Simulation summary

[optB88-vdW//rev-vdW-DF2] CH3CH2OH adsorbed on Rh(111) precovered with 3.0 CH2CHCH2 per nm², 1.01 nm² cell (remark: the same calculation in rev-vdW-DF2 missed its lab check on clean surfaces; it binds differently on the clean surface): change in adsorption energy from the clean surface (positive if weaker) = 0.11 eV
[r²SCAN+rVV10//rev-vdW-DF2] MoCl5/Mo3Si(110) (Si termination, N(CH3)2 precoverage 3.0 nm⁻²), A = 1.35 nm² (remark: the same calculation in rev-vdW-DF2 missed its lab check on clean surfaces; the layer rearranges into a higher form than its reference, and a lower one may exist; it may split as it lands): change in adsorption energy from the clean surface (positive if weaker) = 0.45 eV